First-principles data

Q: What does r²SCAN+rVV10 give for tetragonal sodium hydrosulfide (P4/nmm)?
A: The computed excess of a free layer's least direct gap over its band gap is 0.00 eV, the depth of a free layer's highest filled level below the vacuum's is 5.51 eV, the step in the vacuum level across a free layer is 0.00 eV, the computed excess of a free layer's band gap over the crystal's is 0.62 eV and the net moment of a free layer is 0 μB per nm².

Task: estimate the r²SCAN+rVV10 result for tetragonal PbBiCuO2Se (P4/nmm) (orbitals: Bi Cu O Pb Se).
Answer: computed excess of a free layer's least direct gap over its band gap 0.16 eV, depth of a free layer's highest filled level below the vacuum's 2.81 eV, step in the vacuum level across a free layer 0.00 eV, computed excess of a free layer's band gap over the crystal's 0.19 eV and net moment of a free layer 0 μB per nm²

Q: What does vdW-DF3-opt2 give for Tl2Ge6S7 (Cm)?
A: The computed excess of a free layer's least direct gap over its band gap is 0.08 eV, the depth of a free layer's highest filled level below the vacuum's is 3.79 eV, the step in the vacuum level across a free layer is 0.17 eV, the computed excess of a free layer's band gap over the crystal's is 0.26 eV and the net moment of a free layer is 0 μB per nm².

Task: estimate the optB86b-vdW result for rhombohedral PbBi2O4 (R-3m).
Answer: computed excess of a free layer's least direct gap over its band gap 0.12 eV, depth of a free layer's highest filled level below the vacuum's 4.41 eV, step in the vacuum level across a free layer 0.00 eV, computed excess of a free layer's band gap over the crystal's 0.41 eV and net moment of a free layer 0 μB per nm²